Computed values

formula & case & functional & remark & attacked-Ca Bader charge [e] & q$_{Bader}$(leaving O) [e] & AIM charge on the fluorine atom from the reactant molecule [e] & partial charge (Bader) on the transferred H [e] \\
\hline
amorphous CaMgSi2O6 & reaction Ca-O + HF → Ca-F + H-O of one molecule with one Ca-O bond, at one 2.36 Å bond picked as typical, with the attacked Ca bonded to 6 O, and the leaving O to 1 Si, 1 Mg and 1 Ca at angles of 104° and 129° to the bond, with the molecule beside it, before it reacts & r²SCAN+rVV10 & a learned potential made the glass; other bonds change too & 1.66 & -1.61 & -0.82 & 0.71 \\